Simulation summary

1. Cd2At3Br (Pmm2, #25): r2SCAN+rVV10 average electron effective mass 0.19 m₀
2. VAg2LiSe4 (I-42m, #121): r2SCAN+rVV10 average electron effective mass 0.65 m₀